DFT results

Task: estimate the r2SCAN+rVV10 result for a top Ge atom (originally bonded to 5 O) carrying 1 acac (the surface has 1 H on its O atoms) on bare rutile GeO2(110) (1.43 nm² cell) (remark: sensitive to the slab's thickness).
Answer: q_Bader(Ge) 2.61 e, Q_Bader(ligands, total) -0.61 e, outward displacement of the Ge atom 0.21 Å, d_min(Ge–surface) 1.87 Å and number of surface bonds retained by the Ge atom 5